Within LAK on r²SCAN geometries, an O atom (bonded to 4 In; 2.89 Å from the defect) at an O vacancy holding two H (charge 0; as two H on metals; the missing O was bonded to 3 In and 1 Zn; nearest metals In at 2.1 Å, In at 2.1 Å, In at 2.1 Å, In at 3.3 Å and In at 3.8 Å) in amorphous In-Ga-Zn oxide (In:Ga:Zn = 4:1:1) (remark: such values missed their lab check; a learned potential made the glass; includes a lasting rearrangement of the glass) is found to have an oxygen-17 quadrupolar coupling C_Q of 1.76 MHz.

*RuO₄ → *RuO₃ + *O over Ru(0001) was studied in r²SCAN+rVV10//rev-vdW-DF2 (remark: the same calculation in rev-vdW-DF2 missed its lab check; it probably has a faster way to split; the saddle is mainly another motion than the bond's breaking; further bonds break past the saddle), where its transition-state energy relative to the adsorbed reactant equals 0.08 eV and its Ea,app (from the gas-phase reactant) equals -5.36 eV.